Computed values

According to DFT-PBEsol, Li4PH (I41/a) has a calculated direct band gap of 1.583 eV.
At the HSE06@PBE level, the (100) surface of wurtzite-derived ZnSiN2 (slab thickness = 10.5 Å) shows a calculated direct band gap of 3.472 eV.
At the DFT-PBEsol level, a (100)-oriented film of GaAl2As3 (around 10 Å thick, {110} surface in the parent cubic setting, substitutional Sb on the outermost As sites) (remark: doubtful) shows a calculated direct band gap of 0.973 eV.
According to HSE06@PBE, the (010) surface of ordered AlAs0.75Sb0.25 (Cm, No. 8) (slab thickness = 10.3 Å) has a calculated direct band gap of 1.602 eV.